Simulation summary

## W(C$_{2}$H$_{4}$)Cl$_{5}$ on W(110)
rev-vdW-DF2 results
remark: some starts fell apart, so it may be short-lived
d(Cl_ads–W_surf), shortest: 2.50 angstrom
largest W-C bond length inside the adsorbate: 2.17 angstrom
r(C–C) within the adsorbate: 1.44 angstrom
largest W-Cl bond length inside the adsorbate: 2.80 angstrom